Relaxed structures from a DFT study of P substituting for Al at the coincidence interface of Al-terminated θ-CuAl2(001) with Ta-terminated WC-type TaN(0001)

They can include metastable forms and reference structures, such as a clean host or a free molecule. Learned potentials proposed many of the starting structures, and made any amorphous part.

A slab (Al61Cu31N45PTa60), relaxed in r2SCAN with the first 48 atoms held:
198
Lattice="6.0007 6.0007 0 -12.0015 6.0007 0 0 0 35.52" pbc="T T F"
N 1.68 2.054 13.746
N -9.531 5.256 13.701
N -1.928 5.659 13.749
N 5.671 6.046 13.747
N -4.745 6.469 13.737
N -7.523 7.259 13.728
N -5.535 9.249 13.729
N -1.137 2.862 13.8
N -3.934 3.651 13.75
N 3.668 4.057 13.757
N -6.737 4.447 13.77
N 0.883 4.844 13.791
N 2.879 6.842 13.792
N 0.071 7.654 13.776
N -2.721 8.462 13.771
Ta -2.366 4.076 15.233
Ta -5.137 4.861 15.187
Ta -7.973 5.676 15.172
Ta -0.339 6.023 15.22
Ta -10.721 6.429 15.155
Ta -3.154 6.846 15.186
Ta 1.687 8.048 15.224
Ta -8.712 8.436 15.191
Ta -3.969 9.682 15.174
Ta -6.727 10.421 15.196
Ta -1.525 1.22 15.271
Ta 0.488 3.234 15.269
Ta 2.478 5.23 15.32
Ta -5.948 7.657 15.251
Ta -1.124 8.832 15.311
Cu -6.841 4.748 17.242
Cu -3.059 8.53 17.239
Cu -9.945 7.494 17.337
Cu -5.804 11.642 17.342
Cu -2.603 2.602 17.419
Cu -0.912 4.29 17.423
Al -4.739 3.614 17.632
Al -9.335 5.018 17.601
Al -1.927 6.425 17.613
Al -4.758 6.456 17.589
Al 0.818 6.852 17.598
Al -8.035 9.699 17.561
Al -7.471 7.071 17.698
Al -5.394 9.16 17.7
Al -0.283 1.967 17.804
Al 1.44 4.119 17.8
Al 3.557 6.237 17.795
Al -1.16 8.836 18.72
Ta -1.534 1.256 6.513
Ta 0.467 3.257 6.513
Ta -2.331 4.054 6.514
Ta -5.13 4.853 6.506
Ta 2.467 5.257 6.514
Ta -7.932 5.655 6.499
Ta -0.33 6.055 6.514
Ta -10.735 6.457 6.502
Ta -3.13 6.854 6.506
Ta -5.932 7.655 6.5
Ta 1.669 8.055 6.515
Ta -8.734 8.458 6.503
Ta -1.129 8.854 6.508
Ta -3.931 9.655 6.499
Ta -6.734 10.458 6.503
N 1.665 2.059 7.98
N -1.133 2.856 7.989
N -3.932 3.654 7.987
N 3.665 4.058 7.981
N -6.732 4.454 7.979
N 0.868 4.856 7.99
N -9.534 5.257 7.972
N -1.931 5.655 7.987
N 5.665 6.058 7.98
N -4.732 6.455 7.978
N 2.867 6.856 7.99
N -7.534 7.257 7.973
N 0.069 7.655 7.988
N -2.731 8.455 7.979
N -5.534 9.258 7.973
Ta -1.528 1.251 9.416
Ta 0.472 3.252 9.415
Ta -2.326 4.049 9.414
Ta -5.126 4.849 9.405
Ta 2.473 5.251 9.417
Ta -7.927 5.65 9.395
Ta -0.326 6.05 9.416
Ta -10.729 6.452 9.398
Ta -3.125 6.85 9.405
Ta -5.927 7.65 9.396
Ta 1.674 8.05 9.416
Ta -8.729 8.452 9.401
Ta -1.125 8.849 9.409
Ta -3.926 9.65 9.395
Ta -6.729 10.452 9.401
N -9.531 5.253 10.846
N 1.668 2.058 10.859
N -1.13 2.853 10.878
N -3.93 3.651 10.87
N 3.667 4.057 10.863
N -6.73 4.449 10.861
N 0.871 4.853 10.88
N -1.928 5.653 10.87
N 5.666 6.056 10.859
N -4.731 6.454 10.858
N 2.871 6.853 10.88
N -7.53 7.255 10.851
N 0.07 7.653 10.875
N -2.726 8.453 10.861
N -5.531 9.253 10.851
Ta -1.529 1.252 12.337
Ta 0.471 3.251 12.336
Ta -2.327 4.05 12.325
Ta -5.129 4.849 12.31
Ta 2.473 5.251 12.34
Ta -7.926 5.648 12.294
Ta -0.324 6.051 12.329
Ta -10.73 6.453 12.293
Ta -3.126 6.852 12.31
Ta -5.928 7.651 12.303
Ta 1.673 8.048 12.329
Ta -8.728 8.453 12.304
Ta -1.126 8.85 12.332
Ta -3.925 9.65 12.295
Ta -6.73 10.452 12.305
Cu -3.788 1.995 19.339
Cu -9.165 8.381 19.332
Cu -6.731 10.845 19.303
Cu -0.332 5.446 19.352
Cu -6.335 5.277 19.461
Cu -3.558 8.021 19.467
Al -2.279 3.944 19.857
Al -10.624 6.282 19.885
Al -1.502 1.153 20.365
Al 0.527 3.169 20.393
Al -8.653 4.35 20.624
Al -5.472 9.161 20.645
Al -5.53 3.17 20.73
Al 3.401 4.267 20.687
Al -4.252 5.968 20.689
Al 1.565 6.091 20.665
Al -7.403 7.215 20.68
Al -1.457 7.211 20.732
Cu -6.434 11.23 21.632
Cu -3.462 2.212 21.691
Cu -0.536 5.119 21.727
Cu -9.528 8.072 21.666
Cu -6.496 5.194 21.849
Cu -3.476 8.21 21.858
Al 0.402 1.249 22.807
Al 3.45 6.138 22.839
Al -1.489 3.167 22.933
Al 1.499 4.161 22.884
Al -4.382 4.275 22.903
Al -2.515 6.163 22.941
Al 0.472 7.136 22.882
Al -7.502 9.165 22.881
Al -8.564 6.059 23.004
Al -5.53 7.297 22.993
Al -1.406 9.114 23.004
Al -4.515 10.165 23.048
Cu -3.569 2.195 24.069
Cu -9.55 8.126 24.084
Cu -6.57 11.257 24.055
Cu -0.534 5.218 24.272
Cu -6.331 5.252 24.251
Cu -3.489 8.181 24.333
Cu -6.008 9.032 24.904
Al -10.449 6.026 25.112
Al -1.543 1.176 25.2
Al 0.46 3.06 25.151
Al 1.733 5.837 25.222
Al -8.229 4.187 25.333
Al -7.61 7.133 25.364
Al -0.202 7.798 25.383
Cu -2.067 3.632 25.549
Al 3.659 3.967 25.451
Al -4.492 4.231 25.593
Al -2.478 6.222 25.614
Al -4.944 7.161 26.074
Cu -3.809 1.976 26.417
Cu -4.259 9.7 26.506
Cu -9.642 7.946 26.623
Cu -6.382 11.29 26.587
Cu -6.383 5.262 26.788
Al -0.609 4.871 27.012
Al -0.054 1.809 27.529
Al 1.89 4.113 27.517
Al 3.628 6.195 27.622
Al -6.54 9.043 27.558
Al -10.277 5.803 27.837
Al -1.487 7.455 27.884
Al -5.377 3.311 28.028
Al 1.031 6.597 28.017
Al -2.354 2.995 28.113
Al -8.148 4.11 28.06
Al -3.819 5.807 28.102
Al -7.843 6.846 28.051
Al -4.024 8.344 28.642
P -3.778 4.066 29.627

A slab (Al62Cu31N45Ta60), relaxed in r2SCAN with the first 48 atoms held:
198
Lattice="6.0007 6.0007 0 -12.0015 6.0007 0 0 0 35.52" pbc="T T F"
N 1.68 2.054 13.746
N -9.531 5.256 13.701
N -1.928 5.659 13.749
N 5.671 6.046 13.747
N -4.745 6.469 13.737
N -7.523 7.259 13.728
N -5.535 9.249 13.729
N -1.137 2.862 13.8
N -3.934 3.651 13.75
N 3.668 4.057 13.757
N -6.737 4.447 13.77
N 0.883 4.844 13.791
N 2.879 6.842 13.792
N 0.071 7.654 13.776
N -2.721 8.462 13.771
Ta -2.366 4.076 15.233
Ta -5.137 4.861 15.187
Ta -7.973 5.676 15.172
Ta -0.339 6.023 15.22
Ta -10.721 6.429 15.155
Ta -3.154 6.846 15.186
Ta 1.687 8.048 15.224
Ta -8.712 8.436 15.191
Ta -3.969 9.682 15.174
Ta -6.727 10.421 15.196
Ta -1.525 1.22 15.271
Ta 0.488 3.234 15.269
Ta 2.478 5.23 15.32
Ta -5.948 7.657 15.251
Ta -1.124 8.832 15.311
Cu -6.841 4.748 17.242
Cu -3.059 8.53 17.239
Cu -9.945 7.494 17.337
Cu -5.804 11.642 17.342
Cu -2.603 2.602 17.419
Cu -0.912 4.29 17.423
Al -4.739 3.614 17.632
Al -9.335 5.018 17.601
Al -1.927 6.425 17.613
Al -4.758 6.456 17.589
Al 0.818 6.852 17.598
Al -8.035 9.699 17.561
Al -7.471 7.071 17.698
Al -5.394 9.16 17.7
Al -0.283 1.967 17.804
Al 1.44 4.119 17.8
Al 3.557 6.237 17.795
Al -1.16 8.836 18.72
Ta -1.534 1.257 6.513
Ta 0.467 3.257 6.513
Ta -2.331 4.054 6.514
Ta -5.13 4.853 6.507
Ta 2.467 5.257 6.514
Ta -7.932 5.655 6.5
Ta -0.33 6.055 6.515
Ta -10.735 6.457 6.503
Ta -3.13 6.854 6.507
Ta -5.932 7.655 6.5
Ta 1.67 8.055 6.515
Ta -8.734 8.458 6.504
Ta -1.129 8.854 6.508
Ta -3.931 9.655 6.5
Ta -6.734 10.458 6.504
N 1.665 2.059 7.98
N -1.133 2.856 7.989
N -3.932 3.654 7.987
N 3.666 4.058 7.981
N -6.732 4.454 7.979
N 0.868 4.856 7.99
N -9.534 5.257 7.973
N -1.931 5.655 7.987
N 5.665 6.058 7.98
N -4.731 6.455 7.978
N 2.868 6.856 7.99
N -7.534 7.257 7.973
N 0.069 7.655 7.988
N -2.731 8.455 7.979
N -5.534 9.258 7.973
Ta -1.528 1.251 9.416
Ta 0.472 3.252 9.415
Ta -2.326 4.049 9.414
Ta -5.126 4.849 9.405
Ta 2.473 5.251 9.417
Ta -7.927 5.65 9.396
Ta -0.325 6.05 9.416
Ta -10.729 6.452 9.398
Ta -3.125 6.85 9.405
Ta -5.927 7.65 9.397
Ta 1.674 8.05 9.416
Ta -8.729 8.452 9.401
Ta -1.125 8.849 9.409
Ta -3.926 9.65 9.396
Ta -6.729 10.452 9.401
N -9.531 5.253 10.846
N 1.668 2.058 10.859
N -1.13 2.853 10.879
N -3.93 3.651 10.87
N 3.667 4.057 10.863
N -6.73 4.449 10.861
N 0.871 4.853 10.88
N -1.928 5.653 10.87
N 5.666 6.056 10.86
N -4.731 6.454 10.858
N 2.871 6.853 10.88
N -7.53 7.255 10.851
N 0.071 7.653 10.875
N -2.726 8.453 10.861
N -5.531 9.254 10.851
Ta -1.528 1.252 12.337
Ta 0.471 3.251 12.337
Ta -2.327 4.05 12.325
Ta -5.129 4.849 12.311
Ta 2.473 5.251 12.34
Ta -7.926 5.649 12.295
Ta -0.324 6.051 12.329
Ta -10.73 6.453 12.293
Ta -3.126 6.852 12.31
Ta -5.928 7.651 12.303
Ta 1.673 8.048 12.329
Ta -8.728 8.453 12.304
Ta -1.126 8.85 12.333
Ta -3.925 9.65 12.295
Ta -6.73 10.452 12.305
Cu -9.154 8.403 19.314
Cu -6.742 10.861 19.304
Cu -3.766 1.962 19.354
Cu -6.3 5.257 19.434
Cu -0.332 5.442 19.389
Cu -3.549 7.995 19.453
Al -2.284 3.937 19.876
Al -10.633 6.307 19.869
Al -1.512 1.164 20.393
Al 0.522 3.195 20.409
Al -7.393 7.21 20.633
Al -5.463 9.176 20.616
Al -2.686 10.338 20.58
Al -5.508 3.127 20.721
Al 3.367 4.311 20.678
Al -4.229 5.94 20.667
Al 1.531 6.128 20.761
Al -1.467 7.198 20.771
Cu -9.529 8.091 21.626
Cu -6.445 11.239 21.633
Cu -3.449 2.197 21.76
Cu -0.542 5.147 21.805
Cu -6.508 5.174 21.783
Cu -3.509 8.167 21.83
Al 0.397 1.291 22.77
Al -7.475 9.171 22.816
Al -4.384 4.232 22.851
Al 1.517 4.19 22.928
Al -8.6 6.067 22.902
Al 3.454 6.165 22.926
Al -5.566 7.247 22.948
Al -1.48 9.11 22.936
Al -1.484 3.189 23.018
Al -2.546 6.136 23.042
Al 0.474 7.183 23.015
Al -4.522 10.165 23.037
Cu -9.489 8.171 24.035
Cu -6.392 5.12 24.144
Cu -6.548 11.255 24.053
Cu -3.567 2.242 24.229
Cu -0.472 5.223 24.334
Cu -3.558 8.162 24.296
Cu -6.015 8.966 24.861
Al -10.536 6.227 25.061
Al -2.575 10.268 25.205
Al -1.44 1.229 25.275
Al 0.581 3.075 25.253
Al 3.612 4.07 25.323
Al -7.644 7.004 25.264
Al 1.734 6.01 25.37
Al -0.224 8.353 25.398
Al -4.336 4.332 25.51
Cu -1.98 3.735 25.62
Al -2.342 6.482 25.721
Al -5.07 6.906 25.908
Cu -6.506 4.924 26.503
Cu -6.241 11.073 26.563
Cu -3.566 2.074 26.675
Cu -9.348 7.932 26.71
Cu -4.334 9.215 26.68
Al -0.391 5.02 26.952
Al -6.825 8.832 27.373
Al 0.372 1.415 27.466
Al 1.992 4.066 27.562
Al -9.966 5.491 27.576
Al 3.792 6.079 27.623
Al -2.139 9.672 27.866
Al -5.464 3.281 27.951
Al -3.176 4.876 27.96
Al -7.566 6.467 28.032
Al -1.526 2.848 28.113
Al -1.237 7.218 28.084
Al 1.28 6.57 28.347
Al -3.843 7.415 28.272
Al -3.591 2.568 29.599

A slab (Al61Cu31N45PTa60), relaxed in r2SCAN with the first 48 atoms held:
198
Lattice="6.0007 6.0007 0 -12.0015 6.0007 0 0 0 35.52" pbc="T T F"
N 1.68 2.054 13.746
N -9.531 5.256 13.701
N -1.928 5.659 13.749
N 5.671 6.046 13.747
N -4.745 6.469 13.737
N -7.523 7.259 13.728
N -5.535 9.249 13.729
N -1.137 2.862 13.8
N -3.934 3.651 13.75
N 3.668 4.057 13.757
N -6.737 4.447 13.77
N 0.883 4.844 13.791
N 2.879 6.842 13.792
N 0.071 7.654 13.776
N -2.721 8.462 13.771
Ta -2.366 4.076 15.233
Ta -5.137 4.861 15.187
Ta -7.973 5.676 15.172
Ta -0.339 6.023 15.22
Ta -10.721 6.429 15.155
Ta -3.154 6.846 15.186
Ta 1.687 8.048 15.224
Ta -8.712 8.436 15.191
Ta -3.969 9.682 15.174
Ta -6.727 10.421 15.196
Ta -1.525 1.22 15.271
Ta 0.488 3.234 15.269
Ta 2.478 5.23 15.32
Ta -5.948 7.657 15.251
Ta -1.124 8.832 15.311
Cu -6.841 4.748 17.242
Cu -3.059 8.53 17.239
Cu -9.945 7.494 17.337
Cu -5.804 11.642 17.342
Cu -2.603 2.602 17.419
Cu -0.912 4.29 17.423
Al -4.739 3.614 17.632
Al -9.335 5.018 17.601
Al -1.927 6.425 17.613
Al -4.758 6.456 17.589
Al 0.818 6.852 17.598
Al -8.035 9.699 17.561
Al -7.471 7.071 17.698
Al -5.394 9.16 17.7
Al -0.283 1.967 17.804
Al 1.44 4.119 17.8
Al 3.557 6.237 17.795
Al -1.16 8.836 18.72
Ta -1.534 1.257 6.514
Ta 0.467 3.257 6.513
Ta -2.331 4.054 6.514
Ta -5.13 4.853 6.507
Ta 2.467 5.257 6.514
Ta -7.932 5.655 6.5
Ta -0.331 6.055 6.515
Ta -10.735 6.458 6.503
Ta -3.13 6.854 6.507
Ta -5.932 7.655 6.5
Ta 1.669 8.055 6.515
Ta -8.734 8.458 6.504
Ta -1.129 8.854 6.508
Ta -3.931 9.655 6.5
Ta -6.734 10.458 6.504
N 1.665 2.059 7.98
N -1.133 2.856 7.989
N -3.932 3.654 7.987
N 3.665 4.059 7.981
N -6.732 4.454 7.979
N 0.868 4.856 7.99
N -9.534 5.257 7.973
N -1.931 5.655 7.987
N 5.665 6.059 7.98
N -4.732 6.455 7.978
N 2.868 6.856 7.99
N -7.534 7.258 7.973
N 0.069 7.655 7.988
N -2.731 8.455 7.979
N -5.534 9.258 7.973
Ta -1.528 1.251 9.416
Ta 0.472 3.252 9.416
Ta -2.326 4.05 9.414
Ta -5.126 4.849 9.405
Ta 2.473 5.251 9.417
Ta -7.927 5.65 9.396
Ta -0.326 6.05 9.416
Ta -10.729 6.452 9.399
Ta -3.126 6.85 9.405
Ta -5.927 7.65 9.397
Ta 1.674 8.05 9.416
Ta -8.729 8.453 9.401
Ta -1.125 8.849 9.409
Ta -3.926 9.65 9.396
Ta -6.729 10.452 9.401
N -9.531 5.253 10.846
N 1.668 2.058 10.859
N -1.13 2.853 10.879
N -3.93 3.651 10.87
N 3.667 4.057 10.863
N -6.73 4.449 10.861
N 0.871 4.853 10.88
N -1.928 5.653 10.87
N 5.666 6.056 10.86
N -4.731 6.454 10.858
N 2.871 6.853 10.88
N -7.53 7.255 10.851
N 0.07 7.653 10.875
N -2.726 8.454 10.861
N -5.531 9.254 10.851
Ta -1.529 1.252 12.337
Ta 0.471 3.251 12.337
Ta -2.327 4.05 12.325
Ta -5.129 4.849 12.31
Ta 2.473 5.251 12.34
Ta -7.926 5.649 12.295
Ta -0.324 6.051 12.329
Ta -10.73 6.453 12.293
Ta -3.126 6.853 12.31
Ta -5.928 7.652 12.303
Ta 1.673 8.048 12.33
Ta -8.728 8.453 12.305
Ta -1.126 8.85 12.333
Ta -3.925 9.65 12.295
Ta -6.73 10.452 12.306
Cu -9.15 8.402 19.305
Cu -6.737 10.839 19.3
Cu -3.771 1.971 19.36
Cu -0.326 5.464 19.376
Cu -6.308 5.252 19.455
Cu -3.557 7.967 19.451
Al -10.637 6.301 19.848
Al -2.292 3.957 19.881
Al -1.512 1.164 20.392
Al 0.515 3.196 20.389
Al -7.411 7.193 20.648
Al -5.477 9.129 20.622
Al -2.701 10.323 20.571
Al -5.508 3.146 20.742
Al 3.368 4.297 20.671
Al -4.231 5.914 20.701
Al 1.523 6.143 20.774
Al -1.472 7.219 20.782
Cu -9.55 8.069 21.609
Cu -6.435 11.207 21.616
Cu -3.475 2.178 21.771
Cu -6.51 5.181 21.82
Cu -0.537 5.172 21.77
Cu -3.528 8.139 21.85
Al 0.384 1.255 22.73
Al -7.477 9.117 22.815
Al -1.497 3.179 22.896
Al -4.393 4.197 22.939
Al 1.527 4.181 22.875
Al -8.625 6.058 22.924
Al 3.466 6.134 22.893
Al -1.551 9.161 22.903
Al -2.539 6.123 23.044
Al -5.555 7.215 23.01
Al 0.435 7.25 23.087
Al -4.533 10.093 23.076
Cu -9.53 8.153 24.026
Cu -6.545 11.199 24.02
Cu -3.507 2.161 24.233
Cu -6.443 5.102 24.195
Cu -0.471 5.203 24.238
Cu -3.526 8.115 24.405
Cu -6.058 8.922 24.908
Al 0.439 2.998 25.06
Al -10.611 6.266 25.095
Al -1.475 1.091 25.254
Al 3.567 4.056 25.255
Al -7.723 6.991 25.309
Al -2.745 10.321 25.262
Cu -2.059 3.753 25.439
Al 1.701 6.025 25.369
Al -0.796 8.409 25.393
Al -4.478 4.105 25.622
Al -2.509 6.252 25.781
Al -5.155 6.826 25.999
Cu -6.297 11.075 26.541
Cu -6.617 4.856 26.556
Cu -3.364 2.006 26.784
Al -0.376 4.888 26.788
Cu -9.417 7.815 26.86
Cu -4.515 9.158 26.85
Al 0.135 1.73 27.401
Al -7.034 8.879 27.388
Al 2.016 4.011 27.488
Al -10.101 5.495 27.611
Al 3.866 5.957 27.788
Al -5.471 2.953 27.891
Al -2.239 9.527 27.872
Al -2.802 4.252 27.966
Al 1.257 6.421 28.132
Al -7.7 6.443 28.18
Al -1.271 6.941 28.166
Al -3.782 7.254 28.284
P -1.791 2.119 28.749
Al -5.413 5.342 28.825
